{"formula": "the gas-phase dissociative ionization e⁻ + Zn(NCO) → Zn⁺ + NCO + 2 e⁻", "xc": "PBE0-D3(BJ)//ωB97X-D3(BJ)", "remark": "not checked against measurements", "thermochemical threshold energy at 0 K [eV]": 11.29}
{"formula": "the aqueous cleavage of the Si-F bond of Si(OSiH3)3-F (a cluster model of fluorinated SiO2) by NH3", "case": "3 further explicit waters, etchant at 1 mol/L, associative path", "xc": "B3LYP-D4/C-PCM", "remark": "this method missed its lab check", "Gibbs energy rise at 25 °C (between the two points that set ωB97M-V's barrier) [kJ/mol]": 90.5}
{"formula": "F-decorated O vacancy near the interface of amorphous SiO₂ on amorphous InGaZnO₄ (interface model 2)", "case": "at a depth of 1.7 Å in amorphous SiO₂ from interface 1", "xc": "DFT-HSE06", "remark": "one site in one model; includes a wider rearrangement of the stack; a nearby site is lower; a lower state of another sort isn't counted; not checked against measurements", "passivation reaction energy (negative if exothermic) exchanging atoms with F2 molecules (Fermi level at mid-gap of amorphous InGaZnO4) [eV]": -4.48, "passivation reaction energy (negative if exothermic) from HF, releasing 1/2 H2 (Fermi level at mid-gap of amorphous InGaZnO4) [eV]": -1.58}
{"formula": "a-TiO₂ (4.1 OH/nm²)", "case": "reaction O-H* + TiCl4 → O-TiCl3* + HCl at a full inhibitor layer of butanethiol (bound by BuSH + OH* → C4H9S* + H2O; 2.7 per nm²), 1.46 nm² surface unit cell", "xc": "optB88-vdW//r2SCAN+rVV10", "remark": "not checked against measurements; an unconfirmed saddle; one patch of a glass that a learned potential made", "transition-state energy (relative to the separated reactants) [eV]": -0.68, "activation barrier (from the adsorbed state) [eV]": 0.82, "shift of the transition-state energy by the inhibitor (inhibited less uninhibited surface, each at its best site) [eV]": 0.31}
{"formula": "wurtzite-structure AlN containing 16.7 at.% magnesium and 16.7 at.% titanium relative to total cations", "case": "single-domain (0001) epitaxial film, -1% biaxial strain, alloy modeled by one Al₃₂Mg₈Ti₈N₄₈ SQS", "xc": "DFT (LDA)", "remark": "not checked against measurements", "piezoelectric constant e33 [C/m²]": 1.78, "piezoelectric constant e31 [C/m²]": -0.70, "piezoelectric constant e15 [C/m²]": -0.34, "piezoelectric constant e31,f of a clamped film [C/m²]": -1.54}
{"formula": "orthorhombic Ca₃Al₂Si₂", "sg": "Immm, No. 71", "case": "structure optimized with r2SCAN, axes chosen so that c > b > a", "xc": "r2SCAN + Boltzmann transport with a constant mean free path", "remark": "not checked against measurements", "transverse orbital magnetoresistance Δρ/ρ (averaged over three axes, with field times mean free path at 100 T nm) [%]": 0.71, "transverse orbital magnetoresistance Δρ/ρ (averaged over three axes, with field times mean free path at 1000 T nm) [%]": 29, "longitudinal orbital magnetoresistance Δρ/ρ (averaged over three axes, with field times mean free path at 100 T nm) [%]": 0.45, "longitudinal orbital magnetoresistance Δρ/ρ (averaged over three axes, with field times mean free path at 1000 T nm) [%]": 13}
{"formula": "O vacancy with added S near the amorphous HfO₂/amorphous InGa₃Zn₂O₈ interface", "case": "at a depth of 0.2 Å in amorphous HfO₂ from interface 1", "xc": "DFT-r2SCAN", "remark": "one site in one model; one charge is only metastable; the glass itself may hold the carrier; includes a wider rearrangement of the stack; the same calculation in HSE06 missed its lab check", "transition level above valence band of amorphous InGa3Zn2O8 (+4/0) [eV]": 1.85, "transition level above valence band of amorphous InGa3Zn2O8 (+2/+1) [eV]": 2.44}
{"formula": "OH-terminated α-cristobalite SiO₂(101), 4.9 single SiOH/nm²", "case": "reaction O-H* + NiCp2 → O-Ni(C5H5)* + CpH (first ligand exchange), surface cell area 1.63 nm²", "xc": "RPBE//r2SCAN+rVV10", "remark": "r2SCAN+rVV10 missed its lab check on barriers", "activation barrier (from the adsorbed state) [eV]": 1.33, "transition-state energy (relative to the separated reactants) [eV]": 1.50, "overall barrier (largest rise from any state to a later one, desorption included) [eV]": 1.50}
{"formula": "β-silicon nitride", "sg": "P6₃/m, No. 176", "case": "N self-interstitial, spin magnetic moments of 0 and 1 μB in charge states +1 and 0, respectively", "xc": "r2SCAN + one-dimensional multiphonon theory with HSE06 coupling", "remark": "other routes probably dominate; such values missed their lab check badly, and real capture can be far faster", "direct multiphonon capture cross-section at 300 K (hole capture at charge 0) [cm²]": 3.8e-17}
{"formula": "the hcp Ru(0001) / C11b Re2Al(103) junction", "case": "listed from the bottom up, matched at 18:6 surface cells, strained by up to 2.8%, close-packed rows parallel", "xc": "DFT-r2SCAN", "remark": "an idealized interface; a lower structure may exist", "net Bader charge per area of the lower Ru [e/nm²]": -3.4, "net Bader charge per area of the upper Re2Al [e/nm²]": 3.4}
{"formula": "gas-phase reaction Rh(C5Me5)(CO)2 + NH3 → Rh(NH2)(CO)2 + C5Me5H", "xc": "ωB97M-V//PBE0-D3(BJ)", "remark": "not checked against measurements; the saddle lies below the separated products; the barrier from the reactants' complex may be much higher", "activation enthalpy at 298 K (one step, from separated reactants) [kJ/mol]": 148.5, "Gibbs energy of activation at 298 K and 1 bar (one step, from separated reactants) [kJ/mol]": 195, "Gibbs energy of activation at 500 K and 1 bar (one step, from separated reactants) [kJ/mol]": 228, "Gibbs energy of activation at 700 K and 1 bar (one step, from separated reactants) [kJ/mol]": 261}
{"formula": "the aqueous cleavage of the Si-O bond of Si(OH)2F-OH by F⁻", "case": "3 further explicit waters, etchant at 1 mol/L, associative path", "xc": "ωB97M-V/C-PCM//B3LYP-D4", "remark": "this method missed its lab check; the change with temperature is unreliable", "log10 of the Eyring rate per bond in s⁻¹ (80 °C, 1 mol/L of etchant)": 1.6}
{"formula": "extra Al atom in borophosphosilicate glass with 3 B and 2 P per 14 Si", "case": "ensemble mean over amorphous models, lowest-energy site in each", "xc": "r2SCAN+rVV10 on r2SCAN geometries", "remark": "not checked against measurements; the glass is a bond-switching model", "transition level above valence band (+3/+1) [eV]": 0.70, "transition level above valence band (+1/0) [eV]": 3.52}
{"formula": "the gas-phase dissociative electron attachment e⁻ + SnMe2(OMe) → SnMe2 + OCH3⁻", "xc": "r2SCAN-D4//ωB97X-D3(BJ)", "remark": "not checked against measurements", "thermochemical threshold energy at 0 K [eV]": 0.87}
{"formula": "reaction Ti(N(CH3)2)2* → Ti(CH3NCH2)(N(CH3)2)* + H* on Si-terminated C49-TiSi2(021) (axes a < c < b)", "xc": "RPBE//rev-vdW-DF2", "remark": "this method puts whole depositions too far uphill", "reaction energy (each species adsorbed separately) [eV]": 0.08}
{"formula": "wurtzite cadmium selenide", "sg": "P6₃mc, No. 186", "case": "Sb dopant on a Cd site", "xc": "r2SCAN+rVV10 with HSE06 band edges", "remark": "a further charge may be stable; a charge may not be stable", "highest stable charge [e]": 2}